Relaxed structures from a DFT study of one NO molecule in porous organosilicate glass (SiCOH) with two methyl groups to three Si (modelled as Si27C18O45H54)

They can include metastable forms, forms that only their symmetry keeps from distorting, and reference structures, such as a clean host or a free molecule. Many lattices were held, and may come from another functional. Learned potentials proposed many of the starting structures, and made any amorphous part.

A cell of the film with one added NO (18 C, 54 H, 1 N, 46 O and 27 Si atoms, net moment 1 μB), relaxed in r2SCAN+rVV10:
146
Lattice="12.8993 0.5674 -0.1927 0.5635 13.8189 0.6323 -0.2116 0.6282 13.1266" pbc="T T T"
H 8.193 2.71 0.011
Si 7.603 0.352 0.202
O 0.861 2.935 0.466
H 3.824 0.397 0.605
O 10.165 6.674 0.579
C 7.609 2.113 0.719
H 6.6 2.53 0.778
O 1.119 12.312 0.808
O 7.004 10.703 1.036
O 9.637 13.506 1.065
O 1.968 6.116 1.243
O 4.236 3.883 1.266
O 0.819 0.635 1.725
H 8.08 2.217 1.702
O 11.011 11.349 1.675
O 7.078 13.297 1.673
Si 0.523 2.208 1.861
H 4.32 11.812 1.904
O 12.409 6.673 1.971
O 11.875 3.066 2.072
Si 10.784 6.627 2.084
Si 10.66 12.872 2.138
Si 6.746 11.79 2.215
O 12.024 13.727 2.168
H 0.945 8.853 2.3
Si 0.74 12.96 2.25
N 4.108 3.74 2.417
Si 1.055 6.436 2.551
O 10.386 5.18 2.739
H 10.493 8.963 2.79
C 4.996 11.702 2.759
O 1.473 2.829 3.027
H 9.025 8.02 3.077
C 10.118 7.989 3.118
C 1.252 8.173 3.102
H 4.79 10.737 3.231
Si 11.199 3.907 3.295
H 2.29 8.394 3.366
O 7.771 11.444 3.435
H 2.398 11.575 3.418
H 4.773 12.492 3.484
H 0.759 10.95 3.627
C 1.358 11.866 3.588
O 10.006 12.862 3.614
H 7.306 2.862 3.71
O 1.518 5.408 3.731
H 0.63 8.38 3.979
H 5.691 2.253 4.109
O 10.19 2.959 4.115
Si 1.137 3.914 4.204
H 10.411 7.844 4.164
O 12.423 4.386 4.271
C 6.676 2.492 4.523
Si 8.727 12.275 4.458
H 12.614 1.176 4.629
H 1.292 12.353 4.564
H 11.905 13.816 4.876
O 7.859 13.528 5.024
H 2.395 0.552 5.081
H 6.546 3.31 5.24
Si 7.421 1.023 5.342
Si 10.412 1.945 5.385
H 9.896 10.344 5.41
O 1.947 3.56 5.539
C 12.268 14.512 5.635
O 8.995 1.237 5.687
H 3.922 1.104 5.794
C 9.341 11.198 5.81
C 2.87 0.892 6.008
H 8.516 10.817 6.419
H 10.011 11.763 6.466
H 12.549 13.948 6.53
Si 2.025 2.382 6.675
O 10.806 2.837 6.68
O 6.668 0.721 6.75
H 12.295 5.526 6.805
O 0.508 2.01 7.118
H 3.401 13.888 7.362
Si 12.079 3.228 7.607
C 12.218 5.054 7.789
O 2.798 3.019 7.949
H 8.036 3.322 7.935
Si 6.614 1.332 8.255
H 11.34 5.468 8.296
O 5.215 2.131 8.428
H 11.867 12.409 8.476
H 8.98 1.975 8.571
C 8.008 2.474 8.627
H 0.202 4.754 8.569
O 11.839 2.491 9.041
Si 3.838 2.624 9.13
H 10.245 12.384 9.201
C 11.276 12.723 9.342
H 11.278 13.818 9.372
H 7.885 2.868 9.643
H 4.488 4.937 9.59
O 7.199 13.875 9.901
O 3.211 1.383 9.982
C 4.136 4.095 10.194
H 9.501 5.849 10.239
Si 12.063 2.668 10.632
H 3.217 4.405 10.704
O 12.231 10.413 10.752
Si 11.986 12.029 10.882
O -0.014 3.499 11.049
H 4.896 3.89 10.956
H 8.439 7.07 10.952
H 3.559 7.449 11.117
H 9.797 3.446 11.178
C 9.126 6.253 11.184
H 7.381 9.115 11.177
O 0.1 0.913 11.392
H 9.943 1.689 11.357
O 0.512 12.149 11.443
Si 6.939 13.512 11.444
C 10.455 2.644 11.525
O 11.277 8.076 11.525
H 8.553 5.469 11.689
O 7.608 12.079 11.75
O 5.36 13.42 11.773
Si 12.262 9.294 11.925
H 5.819 9.509 11.903
O 1.225 5.6 12.033
Si 4.01 14.308 11.955
C 6.88 9.356 12.12
O 2.803 13.229 12.107
Si 10.505 6.833 12.248
C 3.529 7.274 12.196
O 10.966 12.248 12.153
Si 0.135 4.452 12.343
H 4.192 6.437 12.428
O 0.861 8.2 12.357
Si 1.214 13.262 12.374
O 7.607 14.674 12.373
O 11.589 5.646 12.506
H 10.593 2.756 12.607
H 4.42 2.241 12.741
H 3.916 8.167 12.696
C 3.543 1.588 12.797
H 2.657 2.229 12.848
Si 1.818 6.943 12.756
H 6.98 8.499 12.793
Si 7.614 10.872 12.841
O 9.166 10.603 13.244
O 11.724 10.007 13.298
Si 10.644 11.224 13.377

A cell of the film with one added NO (18 C, 54 H, 1 N, 46 O and 27 Si atoms, net moment 1 μB), relaxed in r2SCAN+rVV10:
146
Lattice="12.8993 0.5674 -0.1927 0.5635 13.8189 0.6323 -0.2116 0.6282 13.1266" pbc="T T T"
H 8.16 2.724 0.045
Si 7.6 0.358 0.207
O 0.854 2.909 0.442
H 3.879 0.44 0.625
O 10.196 6.708 0.592
C 7.61 2.107 0.762
O 1.066 12.322 0.783
H 6.602 2.517 0.874
O 7.031 10.685 1.012
O 9.638 13.511 1.048
O 1.995 6.078 1.257
O 0.811 0.621 1.721
H 8.121 2.194 1.727
O 11 11.352 1.663
O 7.085 13.278 1.666
Si 0.526 2.198 1.848
H 4.325 11.796 1.832
O 12.439 6.676 1.988
O 11.878 3.065 2.059
Si 10.814 6.638 2.097
Si 10.645 12.871 2.133
Si 6.745 11.766 2.188
Si 0.72 12.954 2.241
O 12.006 13.727 2.188
H 1.021 8.831 2.313
Si 1.091 6.413 2.568
O 10.406 5.188 2.738
C 4.985 11.673 2.697
H 10.525 8.972 2.808
O 1.481 2.815 3.01
H 9.064 8.025 3.119
C 10.158 7.997 3.143
C 1.314 8.148 3.117
H 4.768 10.702 3.152
Si 11.206 3.902 3.285
H 2.356 8.352 3.384
O 7.747 11.415 3.427
H 2.394 11.575 3.393
H 4.75 12.453 3.43
H 0.766 10.916 3.572
C 1.348 11.843 3.558
O 9.969 12.853 3.599
H 7.221 2.823 3.68
O 1.542 5.38 3.747
H 0.694 8.365 3.992
H 5.619 2.172 4.072
O 10.184 2.958 4.093
Si 1.147 3.883 4.199
H 10.469 7.853 4.184
O 12.432 4.365 4.266
Si 8.704 12.243 4.449
C 6.596 2.438 4.49
H 1.263 12.308 4.544
H 12.578 1.146 4.625
H 11.862 13.79 4.881
O 7.831 13.48 5.039
H 2.375 0.486 5.142
H 6.441 3.254 5.204
Si 7.378 0.997 5.327
Si 10.378 1.94 5.364
H 9.912 10.316 5.353
O 1.954 3.51 5.531
O 8.95 1.248 5.646
C 12.227 14.493 5.633
C 9.342 11.148 5.778
H 3.894 1.039 5.87
C 2.836 0.842 6.07
H 8.524 10.735 6.376
H 10.003 11.707 6.45
H 12.499 13.938 6.537
O 6.645 0.71 6.748
Si 1.993 2.353 6.689
O 10.763 2.826 6.667
H 12.247 5.519 6.757
O 0.463 2.006 7.106
H 3.346 13.854 7.441
Si 12.035 3.233 7.589
C 12.173 5.061 7.748
H 8.015 3.327 7.889
O 2.745 3.005 7.969
O 11.179 9.011 8.147
Si 6.585 1.348 8.241
H 11.296 5.484 8.251
O 5.183 2.15 8.392
H 0.159 4.77 8.521
H 11.885 12.334 8.454
H 8.948 1.992 8.563
C 7.978 2.495 8.6
N 10.25 8.593 8.713
O 11.798 2.512 9.03
Si 3.819 2.633 9.125
H 10.267 12.306 9.186
C 11.293 12.666 9.313
H 11.277 13.761 9.311
H 4.454 4.958 9.543
H 7.849 2.912 9.606
O 7.165 13.91 9.908
O 3.227 1.395 10.004
C 4.126 4.119 10.165
H 9.51 5.866 10.261
Si 12.04 2.684 10.619
H 3.216 4.424 10.692
O 12.29 10.407 10.765
H 4.907 3.931 10.911
H 8.473 7.122 10.947
Si 12.019 12.023 10.868
O -0.043 3.52 11.031
H 3.607 7.36 11.138
H 7.404 9.169 11.098
H 9.776 3.449 11.192
C 9.137 6.292 11.198
O 0.094 0.935 11.365
H 9.932 1.692 11.361
O 0.535 12.174 11.407
C 10.442 2.649 11.528
O 11.317 8.083 11.534
Si 6.934 13.541 11.453
O 7.032 0.892 11.745
H 8.543 5.529 11.712
O 7.631 12.12 11.747
H 5.841 9.549 11.83
O 5.36 13.426 11.805
Si 12.305 9.296 11.947
O 1.223 5.596 12.036
C 6.901 9.387 12.045
Si 4.019 14.331 11.984
O 11.003 12.249 12.14
O 2.802 13.265 12.146
C 3.558 7.217 12.221
Si 0.127 4.451 12.339
Si 10.523 6.854 12.262
O 0.899 8.197 12.394
Si 1.206 13.288 12.363
O 11.591 5.654 12.526
H 4.206 6.376 12.484
H 10.59 2.757 12.609
H 4.434 2.289 12.731
H 3.955 8.115 12.703
H 6.996 8.514 12.697
C 3.568 1.624 12.815
Si 1.838 6.919 12.773
Si 7.638 10.883 12.805
H 2.673 2.251 12.882
O 9.19 10.601 13.198
O 11.751 10.017 13.308
Si 10.663 11.228 13.362

A cell of the film with one added NO (18 C, 54 H, 1 N, 46 O and 27 Si atoms, net moment 1 μB), relaxed in r2SCAN+rVV10:
146
Lattice="12.8993 0.5674 -0.1927 0.5635 13.8189 0.6323 -0.2116 0.6282 13.1266" pbc="T T T"
H 8.188 2.694 0.088
O 0.842 2.916 0.475
H 3.843 0.404 0.62
O 10.188 6.68 0.578
C 7.609 2.075 0.781
O 1.111 12.278 0.82
Si 8.168 14.148 0.848
H 6.601 2.491 0.863
O 6.994 10.641 1.072
O 9.642 13.484 1.058
O 2.035 6.134 1.228
O 0.817 0.608 1.724
O 11.016 11.327 1.669
O 7.086 13.247 1.667
H 8.088 2.149 1.763
N 4.819 8.365 1.822
Si 0.525 2.182 1.871
O 12.461 6.634 1.927
H 4.316 11.764 1.908
O 5.679 7.604 2.017
O 11.878 3.039 2.094
Si 10.835 6.624 2.071
Si 10.66 12.847 2.136
Si 6.74 11.753 2.231
O 12.021 13.704 2.178
H 0.96 8.834 2.314
Si 0.737 12.934 2.26
Si 1.1 6.414 2.533
O 10.418 5.186 2.733
H 10.612 8.967 2.777
C 4.988 11.695 2.771
O 1.484 2.79 3.034
C 10.214 8.004 3.11
C 1.262 8.147 3.112
H 9.121 8.063 3.071
Si 11.214 3.909 3.303
H 4.771 10.758 3.291
H 2.293 8.381 3.396
H 2.389 11.545 3.431
O 7.76 11.415 3.458
H 4.766 12.523 3.453
C 1.353 11.845 3.603
O 9.997 12.832 3.608
H 7.248 2.877 3.75
O 1.566 5.375 3.702
H 0.748 10.934 3.65
H 0.622 8.33 3.981
H 5.646 2.215 4.122
O 10.19 2.986 4.133
Si 1.159 3.893 4.194
H 10.506 7.855 4.155
O 12.445 4.392 4.268
C 6.622 2.471 4.549
Si 8.722 12.257 4.465
H 12.602 1.179 4.635
H 1.293 12.34 4.576
H 11.886 13.833 4.857
O 7.858 13.521 5.016
H 2.4 0.537 5.088
Si 7.405 1.008 5.346
H 6.465 3.269 5.282
Si 10.4 1.954 5.389
H 9.888 10.335 5.438
O 1.964 3.544 5.535
C 12.249 14.516 5.628
O 8.977 1.252 5.675
H 3.92 1.06 5.837
C 9.341 11.199 5.829
C 2.859 0.867 6.027
H 8.518 10.832 6.45
H 10.019 11.77 6.471
H 12.519 13.938 6.517
Si 2.023 2.371 6.676
O 10.796 2.826 6.696
O 6.675 0.675 6.76
H 12.303 5.515 6.828
O 0.501 2.009 7.112
H 3.358 13.864 7.38
Si 12.075 3.215 7.616
C 12.215 5.039 7.809
H 8.003 3.305 7.927
O 2.793 3.01 7.952
Si 6.607 1.298 8.26
H 11.334 5.456 8.31
O 5.195 2.077 8.417
H 11.885 12.401 8.475
H 8.963 1.973 8.568
C 7.986 2.461 8.624
H 0.195 4.734 8.598
O 11.848 2.466 9.045
Si 3.836 2.607 9.127
H 10.259 12.37 9.191
C 11.288 12.711 9.339
H 11.289 13.806 9.372
H 7.861 2.858 9.638
H 4.528 4.916 9.552
O 7.206 13.854 9.92
O 3.191 1.391 10.001
C 4.175 4.084 10.17
H 9.469 5.85 10.246
Si 12.052 2.649 10.638
H 3.269 4.411 10.692
O 12.238 10.397 10.745
H 4.945 3.874 10.92
Si 11.991 12.012 10.88
H 8.429 7.089 10.963
H 3.532 7.252 11.017
O -0.016 3.474 11.057
H 7.349 9.139 11.15
H 9.787 3.452 11.165
C 9.106 6.263 11.193
H 9.915 1.693 11.341
O 0.07 0.89 11.418
O 0.517 12.131 11.449
C 10.434 2.642 11.514
O 11.289 8.054 11.511
Si 6.931 13.512 11.466
H 8.527 5.488 11.704
O 7.589 12.081 11.799
O 5.35 13.433 11.783
Si 12.268 9.276 11.916
H 5.806 9.484 11.941
O 1.206 5.582 12.047
Si 3.998 14.317 11.973
C 3.522 7.222 12.111
C 6.877 9.344 12.116
O 10.963 12.225 12.146
O 2.795 13.236 12.127
Si 10.503 6.825 12.243
Si 0.119 4.43 12.351
H 4.21 6.435 12.436
O 0.868 8.187 12.35
Si 1.205 13.245 12.39
O 7.599 14.683 12.386
O 11.567 5.619 12.496
H 3.898 8.179 12.482
H 10.567 2.751 12.598
H 4.413 2.258 12.743
Si 1.828 6.928 12.735
C 3.542 1.598 12.814
H 7.012 8.47 12.761
H 2.65 2.23 12.881
Si 7.606 10.85 12.86
O 9.162 10.586 13.249
O 11.721 9.984 13.288
Si 10.643 11.202 13.371

A cell of the film with one added NO (18 C, 54 H, 1 N, 46 O and 27 Si atoms, net moment 1 μB), relaxed in r2SCAN+rVV10:
146
Lattice="12.5733 0.129 0.0919 0.1428 13.7754 0.4231 0.101 0.4051 12.913" pbc="T T T"
Si 7.806 1.085 0.335
C 9.564 1.599 0.337
O 2.64 4.589 0.307
O 0.183 2.266 0.517
H 9.836 5.581 0.612
Si 1.886 5.934 0.779
O 0.487 8.839 0.774
O 6.885 2.297 0.925
O 0.297 5.614 0.978
Si 5.329 2.538 1.323
H 10.356 4.05 1.336
O 2.851 10.657 1.292
O 6.177 11.424 1.335
H 9.928 1.774 1.354
Si 11.528 8.748 1.365
C 10.163 5.106 1.543
O 2.236 1.156 1.675
Si 10.107 11.377 1.748
O 7.73 13.553 1.686
Si 0.751 1.733 1.926
H 5.509 4.907 1.95
O 4.815 1.18 2.079
O 10.982 10.065 2.101
Si 11.68 5.926 2.169
H 3.66 6.858 2.22
H 9.342 5.17 2.264
C 2.603 6.599 2.34
O 8.612 11.165 2.309
Si 7.285 12.127 2.305
C 5.164 3.99 2.437
O 11.438 7.522 2.406
O 10.801 12.656 2.425
Si 3.432 0.504 2.55
O 12.402 0.7 2.633
H 2.062 7.507 2.628
H 4.114 4.13 2.711
O 3.663 12.692 2.741
Si 3.011 11.203 2.803
O 0.814 2.953 2.988
H 8.077 2.838 3.061
H 2.517 5.882 3.162
H 5.026 9.893 3.312
H 5.742 3.85 3.353
O 1.521 11.294 3.458
O 12.161 5.339 3.615
Si 11.406 13.503 3.644
C 4.056 10.054 3.79
O 10.076 0.592 3.896
H 3.558 9.084 3.886
O 3.167 0.81 4.116
C 8.146 2.652 4.137
O 10.956 3.072 4.109
Si 12.386 3.821 4.117
C 6.749 12.316 4.052
H 5.817 12.872 4.154
H 7.368 1.928 4.399
H 6.638 11.346 4.544
Si 9.806 2.032 4.602
H 7.541 12.866 4.575
H 7.929 3.59 4.661
H 4.23 10.445 4.798
O 12.052 12.544 4.772
Si 0.889 11.636 4.921
Si 2.56 0.245 5.519
O 0.461 3.706 5.5
H 12.497 9.566 5.463
O 1.938 12.61 5.698
C 0.588 10.12 5.91
O 1.471 1.32 6.052
H 1.524 9.591 6.117
O 9.924 1.856 6.207
H 4.903 13.209 6.622
Si 0.872 2.676 6.703
H 4.372 0.935 7.043
H 12.693 10.493 6.961
H 10.215 4.835 7.119
H 9.024 13 7.109
C 4.096 13.762 7.115
H 3.022 3.707 7.276
Si 10.471 2.447 7.621
O 12.101 2.42 7.62
H 10.689 12.664 7.578
C 2.092 3.489 7.811
H 8.76 4.183 7.898
C 9.854 4.158 7.901
C 9.654 12.663 7.937
H 3.782 13.185 7.987
H 1.702 4.438 8.193
H 9.38 11.632 8.182
H 2.334 2.859 8.675
O 9.952 1.445 8.779
H 10.195 4.546 8.866
H 1.568 12.28 9.145
H 0.394 13.615 9.065
H 10.517 7.926 9.253
H 2.107 13.962 9.301
Si 9.445 13.743 9.411
C 1.307 13.26 9.557
H 5.044 1.57 9.704
O 7.867 13.904 9.766
H 12.51 3.67 9.889
H 4.523 4.23 9.96
H 4.726 13.633 10.051
C 5.062 0.62 10.248
H 3.286 5.478 10.193
C 10.261 7.804 10.31
H 9.178 7.92 10.415
H 10.528 6.785 10.608
C 4.072 4.905 10.694
O 10.216 13.126 10.703
H 11.136 3.176 10.883
C 12.14 3.608 10.916
O 10.727 10.547 10.934
H 4.842 5.611 11.023
O 0.194 8.725 11.141
Si 6.928 13.914 11.096
H 4.46 0.74 11.155
N 8.025 4.592 11.184
H 12.072 4.623 11.326
Si 11.14 9.027 11.353
H 6.943 9.358 11.442
Si 1.084 13.196 11.381
O 0.594 0.893 11.522
O 2.243 2.939 11.629
Si 10.876 12.008 11.633
O 7.42 1.195 11.73
O 6.987 12.422 11.749
Si 0.7 2.471 11.861
O 2.399 10.003 11.887
O 12.445 12.311 11.876
O 7.501 5.248 11.992
Si 3.392 3.976 12.127
O 2.425 12.64 12.119
O 4.671 11.287 12.218
Si 1.34 8.858 12.288
O 2.11 7.447 12.488
C 7.021 9.692 12.482
Si 3.114 11.267 12.618
H 9.796 2.929 12.682
Si 6.229 11.339 12.685
H 10.3 1.235 12.799
H 8.082 9.734 12.752
O 4.574 3.147 12.869
O 10.753 8.821 12.938
H 6.542 8.94 13.117
O 10.126 12.003 13.063

A cell of the film with one added NO (18 C, 54 H, 1 N, 46 O and 27 Si atoms, net moment 1 μB), relaxed in r2SCAN+rVV10:
146
Lattice="12.5733 0.129 0.0919 0.1428 13.7754 0.4231 0.101 0.4051 12.913" pbc="T T T"
Si 7.802 1.081 0.327
C 9.559 1.6 0.333
O 2.634 4.595 0.295
O 0.18 2.276 0.519
H 9.824 5.584 0.626
Si 1.884 5.942 0.768
O 0.486 8.845 0.771
O 6.875 2.296 0.904
O 0.295 5.622 0.973
H 9.92 1.782 1.35
Si 5.32 2.535 1.311
O 2.853 10.647 1.302
O 6.178 11.426 1.344
H 10.348 4.055 1.351
Si 11.527 8.754 1.363
C 10.161 5.113 1.556
O 2.234 1.161 1.67
O 7.725 13.558 1.69
Si 10.109 11.386 1.752
Si 0.751 1.742 1.926
H 5.507 4.903 1.941
O 4.814 1.176 2.071
O 10.983 10.072 2.1
Si 11.682 5.933 2.169
H 3.667 6.863 2.198
H 9.346 5.181 2.283
C 2.61 6.609 2.325
O 8.615 11.173 2.313
Si 7.286 12.132 2.311
C 5.156 3.987 2.426
O 11.438 7.53 2.405
O 10.803 12.663 2.433
Si 3.428 0.506 2.545
O 12.402 0.71 2.635
H 2.074 7.521 2.61
H 4.105 4.129 2.696
O 3.655 12.694 2.739
Si 3.006 11.203 2.81
H 8.087 2.862 3.05
O 0.821 2.96 2.989
H 2.524 5.896 3.15
H 5.729 3.843 3.346
H 5.026 9.907 3.335
O 1.515 11.296 3.462
O 12.172 5.349 3.612
Si 11.407 13.514 3.649
C 4.052 10.065 3.807
O 10.076 0.604 3.898
H 3.56 9.092 3.908
O 3.161 0.817 4.11
C 8.15 2.67 4.125
O 10.96 3.082 4.103
Si 12.392 3.831 4.115
C 6.749 12.323 4.057
H 5.816 12.879 4.157
H 7.37 1.943 4.379
H 6.636 11.353 4.549
Si 9.808 2.047 4.598
H 7.539 12.874 4.583
H 7.93 3.604 4.652
H 4.219 10.463 4.814
O 12.054 12.558 4.779
Si 0.887 11.642 4.926
Si 2.557 0.253 5.515
O 0.461 3.713 5.5
H 12.482 9.582 5.477
O 1.944 12.612 5.698
C 0.579 10.132 5.921
O 1.459 1.32 6.047
H 1.511 9.598 6.128
O 9.92 1.876 6.203
H 4.904 13.233 6.612
Si 0.869 2.68 6.701
H 4.367 0.955 7.038
H 12.688 10.512 6.971
H 10.207 4.855 7.131
H 9.094 13 7.104
C 4.095 13.78 7.109
H 3.031 3.686 7.263
O 12.097 2.432 7.62
Si 10.467 2.462 7.62
H 10.752 12.675 7.606
C 2.1 3.485 7.803
H 8.752 4.191 7.902
C 9.847 4.171 7.908
C 9.71 12.666 7.945
H 3.788 13.199 7.981
H 1.723 4.442 8.178
H 9.437 11.633 8.183
H 2.337 2.859 8.671
O 9.943 1.459 8.776
H 10.183 4.554 8.876
H 0.416 13.633 9.076
H 10.525 7.95 9.246
H 1.58 12.29 9.153
H 2.13 13.968 9.327
Si 9.466 13.745 9.414
C 1.323 13.269 9.572
H 5.047 1.537 9.705
O 7.883 13.872 9.766
H 12.496 3.668 9.89
H 4.529 4.232 9.955
H 4.744 13.596 10.034
C 5.072 0.582 10.24
H 3.283 5.475 10.181
C 10.262 7.821 10.3
H 9.178 7.932 10.397
H 10.53 6.801 10.593
C 4.069 4.906 10.686
O 10.243 13.151 10.713
H 11.125 3.161 10.881
C 12.125 3.601 10.916
O 10.717 10.561 10.938
O 7.909 4.39 11.027
H 4.834 5.614 11.021
H 4.464 0.688 11.146
O 0.189 8.743 11.136
Si 6.939 13.886 11.093
H 12.049 4.615 11.327
Si 11.135 9.04 11.351
Si 1.089 13.197 11.395
O 0.586 0.892 11.536
H 6.923 9.317 11.485
O 2.232 2.944 11.619
Si 10.883 12.018 11.64
O 7.421 1.177 11.723
O 7.002 12.398 11.756
Si 0.691 2.473 11.863
O 2.397 10.013 11.887
O 12.456 12.303 11.884
N 7.517 4.923 11.988
Si 3.384 3.978 12.118
O 2.428 12.648 12.142
O 4.672 11.293 12.228
Si 1.337 8.868 12.282
O 2.105 7.454 12.475
C 7 9.669 12.518
Si 3.115 11.269 12.628
H 9.79 2.926 12.672
Si 6.228 11.329 12.699
H 10.297 1.234 12.801
H 8.06 9.699 12.794
O 4.56 3.142 12.861
O 10.75 8.83 12.937
O 10.13 12.019 13.068
H 6.506 8.935 13.163

A cell of the film with one added NO (18 C, 54 H, 1 N, 46 O and 27 Si atoms, net moment 1 μB), relaxed in r2SCAN+rVV10:
146
Lattice="12.5733 0.129 0.0919 0.1428 13.7754 0.4231 0.101 0.4051 12.913" pbc="T T T"
Si 7.792 1.098 0.342
C 9.55 1.616 0.338
O 2.653 4.615 0.315
O 0.178 2.284 0.527
H 9.853 5.591 0.617
Si 1.893 5.957 0.788
O 0.481 8.855 0.781
O 6.87 2.306 0.945
O 0.306 5.629 0.987
Si 5.311 2.536 1.343
H 10.368 4.058 1.339
O 2.854 10.645 1.314
O 6.171 11.437 1.345
H 9.918 1.792 1.353
Si 11.523 8.758 1.371
C 10.174 5.113 1.549
O 2.228 1.16 1.677
O 7.726 13.564 1.691
Si 10.098 11.386 1.757
Si 0.746 1.743 1.932
H 5.494 4.897 1.997
O 4.807 1.169 2.089
O 10.972 10.072 2.109
Si 11.688 5.935 2.178
H 3.663 6.877 2.238
H 9.348 5.176 2.263
O 8.604 11.176 2.321
Si 7.279 12.141 2.314
C 2.605 6.624 2.351
O 11.438 7.532 2.412
O 10.796 12.664 2.434
C 5.135 3.977 2.469
Si 3.416 0.504 2.558
O 12.394 0.71 2.635
H 2.065 7.535 2.632
H 4.081 4.118 2.726
Si 3 11.198 2.823
O 3.642 12.691 2.757
O 0.816 2.958 3
H 8.071 2.861 3.081
H 2.508 5.91 3.175
H 5.021 9.902 3.343
H 5.695 3.823 3.395
O 1.508 11.282 3.473
O 12.17 5.349 3.624
Si 11.4 13.514 3.651
C 4.051 10.063 3.82
O 10.07 0.604 3.901
H 3.558 9.092 3.928
O 3.143 0.82 4.121
O 10.954 3.083 4.11
Si 12.387 3.829 4.126
C 6.74 12.333 4.06
C 8.145 2.667 4.155
H 5.806 12.887 4.157
H 7.368 1.939 4.414
Si 9.807 2.044 4.61
H 6.63 11.363 4.552
H 7.528 12.885 4.586
H 7.928 3.6 4.686
H 4.224 10.466 4.824
O 12.047 12.558 4.781
Si 0.877 11.638 4.934
Si 2.545 0.25 5.526
O 0.454 3.708 5.513
H 12.469 9.579 5.482
O 1.934 12.608 5.706
C 0.562 10.13 5.93
O 1.449 1.315 6.065
H 1.493 9.595 6.144
O 9.936 1.864 6.213
H 4.896 13.231 6.613
Si 0.867 2.679 6.717
H 4.361 0.954 7.037
H 12.664 10.511 6.977
H 10.206 4.849 7.125
H 9.008 13.011 7.125
C 4.09 13.778 7.114
H 3.034 3.68 7.279
O 12.098 2.438 7.644
Si 10.468 2.461 7.631
H 10.676 12.677 7.588
C 2.1 3.484 7.816
H 8.744 4.187 7.882
C 9.839 4.169 7.902
C 9.642 12.676 7.951
H 3.788 13.198 7.988
H 1.726 4.443 8.187
H 9.369 11.645 8.201
H 2.331 2.859 8.686
O 9.941 1.461 8.787
H 10.162 4.561 8.871
H 0.425 13.611 9.076
H 1.593 12.273 9.184
H 10.533 7.954 9.252
H 2.135 13.956 9.33
Si 9.436 13.759 9.424
C 1.33 13.259 9.583
H 5.026 1.566 9.693
O 7.858 13.923 9.778
H 12.493 3.707 9.905
H 4.539 4.226 9.976
H 4.719 13.625 10.058
C 5.047 0.623 10.248
H 3.324 5.496 10.205
C 10.263 7.829 10.304
H 9.179 7.949 10.394
H 10.52 6.806 10.6
C 4.096 4.908 10.709
O 10.206 13.144 10.717
H 11.125 3.18 10.89
C 12.122 3.629 10.931
O 10.728 10.567 10.943
H 4.878 5.597 11.045
O 0.192 8.741 11.147
Si 6.914 13.928 11.105
H 4.442 0.749 11.152
H 12.037 4.638 11.351
Si 11.139 9.044 11.358
H 6.943 9.386 11.44
Si 1.083 13.214 11.405
O 0.59 0.918 11.525
O 8.007 4.837 11.473
O 2.232 2.972 11.635
Si 10.869 12.026 11.646
O 7.394 1.213 11.741
O 6.98 12.437 11.759
Si 0.692 2.496 11.87
O 2.39 10.028 11.895
O 12.436 12.336 11.894
Si 3.394 3.991 12.139
O 4.66 11.313 12.231
O 2.41 12.661 12.169
Si 1.337 8.878 12.295
N 7.378 5.186 12.391
O 2.114 7.47 12.497
C 7.005 9.706 12.485
Si 3.107 11.282 12.641
H 9.78 2.945 12.681
Si 6.219 11.355 12.695
H 10.284 1.25 12.798
H 8.061 9.739 12.773
O 4.558 3.144 12.889
O 10.75 8.832 12.943
H 6.509 8.949 13.102
O 10.115 12.014 13.073
